Computed values

wurtzite aluminum nitride (P63mc, hexagonal), gallium–lithium defect pair (Ga(Al)–Li(Al)), charge +1, spin 3/2, about Cs symmetry, nucleus: Al with 4 N at 1.87 to 1.89 Å, 3.81 Å from the atom with the most spin, mean of 2 alike by DD-PBE0 on HSE06 geometries (remark: the isotropic part lacks core polarization) => ²⁷Al isotropic hyperfine coupling constant -8.77 MHz, axial part b of the aluminum-27 hyperfine interaction (A∥ = A_iso + 2b) 0.41 MHz
theta-Al2O3 (C2/m), N on O's site next to interstitial H, charge +1, spin 1/2, on the O site with 3 Al at a mean 1.79 Å, about C1 symmetry, nucleus: Al with 5 O at 1.87 to 2.03 Å and 1 N at 1.91 Å, 1.91 Å from the atom with the most spin by DD-PBE0 on HSE06 geometries (remark: this charge is never the stable one; the isotropic part lacks core polarization) => ²⁷Al isotropic hyperfine coupling constant -29.5 MHz, axial part b of the aluminum-27 hyperfine interaction (A∥ = A_iso + 2b) 0.78 MHz